Calculated properties

- HfRuPdSi<sub>2</sub> in I-4m2: PBEsol out-of-plane (c-axis) ρλ product 8.832 10⁻¹⁶ Ω m²
- TiMo2CN2 in P-3m1, on the lattice of TiNb2CN2: PBEsol out-of-plane (c-axis) ρλ product 14.79 10⁻¹⁶ Ω m²
- LaRhGe<sub>3</sub> in I4mm: PBEsol out-of-plane (c-axis) ρλ product 18.81 10⁻¹⁶ Ω m²
- NbP in P-6m2: PBE out-of-plane (c-axis) ρλ product 32.89 10⁻¹⁶ Ω m²
- TiCoCuNi in P4mm: PBEsol out-of-plane (c-axis) ρλ product 34.76 10⁻¹⁶ Ω m²
- tr3-calcium disilicide, started as R-3m (form 1): PBEsol out-of-plane (c-axis) ρλ product 35.05 10⁻¹⁶ Ω m²
- RuNiSi<sub>2</sub> in P4/mmm: PBEsol out-of-plane (c-axis) ρλ product 20.45 10⁻¹⁶ Ω m²
- Ru2Pt in P63/mmc: PBEsol out-of-plane (c-axis) ρλ product 5.418 10⁻¹⁶ Ω m²
- TiLi in P4/nmm: PBEsol out-of-plane (c-axis) ρλ product 10.35 10⁻¹⁶ Ω m²
- AgNiAl3 in P3m1: PBE out-of-plane (c-axis) ρλ product 19.87 10⁻¹⁶ Ω m²
- W<sub>2</sub>MoN<sub>3</sub> in P-6m2: PBE out-of-plane (c-axis) ρλ product 7.201 10⁻¹⁶ Ω m²
- CoAl5 in P4/mmm: PBE out-of-plane (c-axis) ρλ product 11.65 10⁻¹⁶ Ω m²
- tetragonal titanium(II) hydride: PBEsol out-of-plane (c-axis) ρλ product 13.73 10⁻¹⁶ Ω m², energy relative to the fluorite phase -2.71 meV/atom
- AlB2-type zirconium boride: PBE (remark: doubtful) out-of-plane (c-axis) ρλ product 24.98 10⁻¹⁶ Ω m²
- RhPtAl<sub>2</sub> in P4/mmm: PBEsol out-of-plane (c-axis) ρλ product 24.03 10⁻¹⁶ Ω m²
- Co<sub>2</sub>YSi<sub>2</sub> in I4/mmm: PBE out-of-plane (c-axis) ρλ product 10.99 10⁻¹⁶ Ω m²